DFT results

Calculations on Zn2MnWO6 (R3) with r2SCAN+U yield an in-plane (ab) electron effective mass of 1.3 m₀. With r2SCAN+U, we obtain for Li3W(PO4)2 (C2/m) an effective electron mass along a* of 2.5 m₀, an effective electron mass in the b direction of 2.6 m₀ and a m_e* along c of 5.7 m₀. Calculations on CaH4P2O8 (P-1) with r2SCAN yield an electron effective mass along an axis tilted 14 degrees from [1−10] of 0.51 m₀, an electron effective mass in a direction tilted 4 degrees from the c axis of 0.52 m₀ and an electron effective mass along an axis tilted 27 degrees from [110] of 0.53 m₀. Calculations on Zr3WN6 (Cmc2_1) with r2SCAN yield a m_e* along c of 0.81 m₀, a m_e*[100] of 0.91 m₀ and an effective electron mass in the b direction of 2.1 m₀.